[r²SCAN] scandium monoselenide (ScSe) [No. 187]: lattice constant a = 3.666 Å, lattice constant c = 3.547 Å
[GGA-PBEsol] Al₂PdPtBa(110) slab [No. 67], 4.5 Å thin film: calculated band gap = 0.00 eV
[WC] HgCd₃S₄ [No. 6] (remark: doubtful: it includes the strain energy of another functional's geometry): formation energy = -0.57 eV/atom
[r²SCAN] Sc₂AsTe(112̄0) slab [No. 194], 5.9 Å thin film: work function = 3.80 eV
[HSE] HgAsP [No. 160]: calculated smallest direct gap = 1.514 eV
[HSE06@PBE] Ga₂SeS [No. 160], two-dimensional structure, 4L (remark: doubtful): electron affinity = 3.34 eV
[GW (G0W0 from r²SCAN)] CrMg₃N₄ [No. 31], carbon substitutional on nitrogen (site 2 of 3), 1 out of 16: calculated widest gap near the Fermi level = 1.421 eV, calculated gap between filled and empty levels = 1.421 eV
[AM05] Zn₂AgSr₃Ba₃ [No. 157], mercury substitutional on zinc, 1 out of 6 (remark: doubtful: it includes the strain energy of another functional's geometry): substitution energy = -1.00 eV
[MACE-MPA-0 (machine-learned potential)] Ag2AlBSe4 [I-4]: lowest optical phonon at the zone centre (negative if imaginary) = 30.79 cm⁻¹
[r²SCAN+D3(BJ)] CrB-type YGe(110) slab, 15.8 Å thin film: density of states within about 0.2 eV of the Fermi level = 0.590 states/eV per atom
[MACE-MPA-0 (machine-learned potential)] La5Nb2O12 [C2/m]: formation energy = -3.41 eV/atom
[r²SCAN] TiCoGe [Pnma], (100) surface, 6.1 Å film: mean distance to the nearest neighbour = 2.290 Å, distance between the film's outermost nuclei = 5.138 Å, shortest distance between two atoms = 2.200 Å
[GGA-PBEsol] Al₃In₂P₄Sb [No. 8], neutral aluminum-on-phosphorus antisite (next to 1 Al and 3 In), 30-atom host supercell (remark: doubtful: the moment doesn't fit the electron count, so bands are partly filled on this k-mesh): net spin moment of the cell = 0.666 μB, largest spin moment on one atom = 0.100 μB
[WC] Mo₂Nb₂CN₃(110) slab [No. 10], 12.7 Å thin film (remark: doubtful: it includes the strain energy of another functional's geometry): surface energy = 2.74 J/m2
[DFT-LDA] VNbRb₂O₂I₈ [No. 2] (remark: doubtful: it includes the strain energy of another functional's geometry): energy of mixing from RbVOI4 and RbNbOI4 in the C2/m structure = 6.386 meV/atom
[r²SCAN] Pb₂CsCl₅(100) slab [No. 71], 6.5 Å thin film: ionization potential = 6.30 eV